Simulation summary

Within r²SCAN+rVV10, a surface Si atom (bonded to 3 Si, and to C of the adsorbate; 0.3 Å below the adsorbate-free surface's top heavy atom; one of 2 alike) beside intact adsorbed C2H4 on clean Si(100)-p(2×2) surface with asymmetric dimers (coverage 0.85 per nm²) is found to have a bonded Si–Si distance of 2.35 Å and a Si(surface)-C(adsorbate) bond distance of 1.94 Å. Si_As–Si_Ga in zinc-blende gallium arsenide (space group F-43m, No. 216) (charge 0, C3v symmetry) was studied in r2SCAN meta-GGA, where its length of the defect's Si-Si bond from a single-k-point calculation in a supercell of 64 sites equals 2.348 Å and its net integrated spin magnetization equals 0 Bohr magnetons. Within r²SCAN+rVV10, a surface Si atom (bonded to Si and 2 Ge, and to O of the adsorbate; 2.6 Å below the adsorbate-free surface's top heavy atom) beside reacted MoO2Cl2 (split into Cl2HMoO (with H from the slab, on Ge) and O (on Si)) on Si0.5Ge0.5(100)-(2×1), with one H on each dimer atom (coverage 0.82 per nm²) (remark: one random arrangement of the alloy; other products may be lower) is found to have a bonded Si–Si distance of 2.33 Å, a shortest Si–Ge bond of 2.39 Å, a Si-Ge bond length (max) of 2.40 Å and a Si(surface)-O(adsorbate) bond distance of 1.63 Å. A surface Si atom (bonded to 2 Si and 3 Ti, and to O of the adsorbate; 0.2 Å below the adsorbate-free surface's top heavy atom) beside reacted O3 (split into 3 × O (on Si and Ti)) on pristine C54 TiSi₂(001) (coverage 0.64 per nm²) was studied in r²SCAN+rVV10 (remark: the thin slab distorts; the surface is metastable, as it has a lower form; other products may be lower), where its bonded Si–Si distance equals 2.41 Å, its shortest Si–Ti bond equals 2.54 Å, its Si-Ti bond length (max) equals 2.60 Å and its Si(surface)-O(adsorbate) bond distance equals 1.74 Å.